Simulation summary

Task: estimate the one-shot HSE06 on r2SCAN+rVV10 orbitals and geometries result for a freestanding (100)-oriented antipolar Pbca ZrO<sub>2</sub> thin film with a thickness of 6 cation layers (indices referred to a 10.1 × 5.3 × 5.1 Å cell, 2 O adsorbed as peroxide per 27 Å² surface cell on each side) (remark: not checked against measurements; the k-mesh can miss a band edge).
Answer: ionization energy averaged over both surfaces 8.73 eV, electron affinity averaged over both surfaces 4.56 eV and calculated bandgap (counting any surface states) 4.16 eV

Task: estimate the one-shot HSE06 on r2SCAN+rVV10 orbitals and geometries result for a slab model of the monoclinic Hf<sub>0.5</sub>Zr<sub>0.5</sub>O<sub>2</sub> (011) surface (P21/c, free-standing, 8 cation layers) (Hf/Zr alternating plane by plane, 2×1 in-plane cell, unpassivated) (remark: not checked against measurements; the k-mesh can miss a band edge).
Answer: ionization energy averaged over both surfaces 7.05 eV, electron affinity averaged over both surfaces 1.65 eV and calculated bandgap (counting any surface states) 5.40 eV